Computed values

Task: estimate the BEEF-vdW on rev-vdW-DF2 geometries result for an ordered monolayer of the carboxylic acid C7HF5O2 (R-COOH → RCOO* + ½ H2, R = pentafluorophenyl) on bare Rh(111) (4.02 molecules per nm², 2 per cell) (remark: this kind of calculation missed its lab check; such changes were mostly too negative).
Answer: work function difference (coated minus uncoated) 0.32 eV

Q: What does r2SCAN+rVV10 on rev-vdW-DF2 geometries give for an ordered monolayer of the aminosilane C22H49NSi (O-H* + R-SiMe2(NMe2) → O-SiMe2R* + HNMe2, R = octadecyl) on hydroxylated monoclinic ZrO2(-111), with 4.5 bridging OH per nm² (2.25 molecules per nm², 1 per cell) (remark: this kind of calculation missed its lab check; such changes were mostly too negative; includes a rearrangement of the surface)?
A: The coating-induced vacuum level shift without band bending is 0.16 eV.

Task: estimate the rev-vdW-DF2 result for an ordered monolayer of the phosphonic acid C2H7O3P (R-PO(OH)2 → RPO3H* + H*, R = ethyl, H* on a surface anion) on uncoated wurtzite-phase ZnO (10-10) (Γ = 3.98 molecules nm⁻², 2/cell) (remark: this kind of calculation missed its lab check; such changes were mostly too negative; a proton has passed between the heads, so the equation gives their average form).
Answer: coating-induced vacuum level shift without band bending -0.25 eV

Task: estimate the rev-vdW-DF2 result for an ordered monolayer of the phosphonic acid C7H9O3P (R-PO(OH)2 → RPO3H* + ½ H2, R = benzyl) on pristine Co(0001) (Γ = 3.17 molecules nm⁻², 1/cell) (remark: this kind of calculation missed its lab check; such changes were mostly too negative).
Answer: work function difference (coated minus uncoated) -1.80 eV

Q: What does r2SCAN+rVV10 on rev-vdW-DF2 geometries give for an ordered monolayer of the alkene C6H12 (Si-H* + R-CH=CH2 → Si-CH2CH2R*, R = butyl) on H–Si(110) (one H on each surface Si) (Γ = 3.19 molecules nm⁻², 2/cell) (remark: this kind of calculation missed its lab check; such changes were mostly too negative)?
A: The coating-induced vacuum level shift without band bending is -0.55 eV.

Q: What does rev-vdW-DF2 give for an ordered monolayer of the sulfonic acid C4H10O3S (R-SO3H → RSO3* + ½ H2, R = butyl) on bare Ir(111) (4.49 molecules per nm², 2 per cell) (remark: this kind of calculation missed its lab check; such changes were mostly too negative)?
A: The work function difference (coated minus uncoated) is -1.70 eV.

Task: estimate the BEEF-vdW on rev-vdW-DF2 geometries result for an ordered monolayer of the thiol C6H5F9S (R-SH → RS* + ½ H2, R = 1H,1H,2H,2H-perfluorohexyl) on pristine (100) face of TiN (Γ = 3.2 molecules nm⁻², 2/cell) (remark: this kind of calculation missed its lab check; such changes were mostly too negative).
Answer: work function difference (coated minus uncoated) 2.11 eV

Task: estimate the r2SCAN+rVV10 on rev-vdW-DF2 geometries result for an ordered monolayer of the amine C10H6F17N (R-NH2 → RNH2*, R = 1H,1H,2H,2H-perfluorodecyl) on clean rutile GeO2(110) slab (Γ = 2.24 molecules nm⁻², 2/cell) (remark: this kind of calculation missed its lab check; sensitive to the slab's thickness; such changes were mostly too negative).
Answer: coating-induced vacuum level shift without band bending -1.60 eV